## SiPS3 (space group Pc)
vdW-DF2 results
harmonic mean of the directional hole effective masses: 1.725 m0

## ordered W₀.₅Mo₀.₅S₂, freestanding sheet, in-plane uniaxial ε = +1.5%, ⊥ shortest lattice translation
GFN1-xTB (tight binding) results
harmonic mean of the directional hole effective masses: 1.104 m0
elastic strain energy: 1.934 meV per atom
2D uniaxial stress σ (positive in tension): 1.339 N/m